First-principles data

Formula	Symmetry	Theory	me* [m0]
PoAlGaO₄	No. 119	SCAN+rVV10	0.48